Calculated properties

According to PBEsol, Co diffusing along the Rh(111)/TiN(111) CSL interface (Ti termination) (near-coincidence 16:13 cell, rotated through 13.9°, TiN layer under -0.4% and -0.4% in-plane strain) (remark: the same calculation in r2SCAN missed its lab check; an idealized interface) has a migration barrier of the pair of substitutional Co and a vacancy on Rh sites (along [-101]) of 1.98 eV and a migration barrier of the pair of substitutional Co and a vacancy on Rh sites (along [1-21]) of 1.98 eV.